Simulation summary

Formula & Symmetry & Case & expt. & Theory & Calculated energy gap [eV] \\
\hline
AgAl & P4₂/mmc, no. 131 & - & - & hybrid DFT (HSE06) & 0.0 \\
HgIn₂Te₄ & P4̄2m, no. 111 & - & HgIn2Te4 (phase not stated): band gap 0.86 eV (298 K, defect chalcopyrite structure uncertain) & HSE12 & 1.6 \\
VCr2W3Pt6 & C2/m & - & - & PBEsol+DMFT & 0.0 \\
KY₂F₇ & Cmmm, no. 65 & - & - & DD-r2SCANH+SOC & 12.2 \\
MgAg2GeS4 & P-42m & - & - & hybrid DFT (HSE06) & 1.7 \\
InGeSbS & P3m1, no. 156 & - & - & rev-vdW-DF2 & 0.3 \\
Sc₂ZrPd₃ & P4/mmm, no. 123 & - & - & hybrid DFT (HSE06) & 0.0 \\
NbPd₂Al & P4/mmm, no. 123 & at a pressure of 8 GPa & - & hybrid DFT (HSE06) & 0.0 \\
HgNO2 & P21/c & - & - & r2SCAN+D4 & 2.3 \\
Sr₂PdH₄ & I4/mmm, no. 139 & - & - & AK13 & 1.5 \\
RuRhGaGe & F4̄3m, no. 216 & using the RuCoGaGe cell parameters & - & hybrid DFT (HSE06) & 0.0 \\
In₃Au₃AlAs₇ & R3m, no. 160 & using the In₃Ga₃AlAs₇ cell parameters & - & HISS & 0.0 \\
Ba2AuO2I & R-3m & - & - & DSH & 4.8 \\
Hf₂SnS₂Se₄ & P3m1, no. 156 & uniaxially strained by +2% along [112̄0] & - & HSE06+D3(BJ) & 1.0 \\
Sr₂IrZn & Amm2, no. 38 & - & - & HISS+SOC & 0.0 \\
TiVNb₂O₈ & Immm, no. 71 & - & - & AM05 & 0.0 \\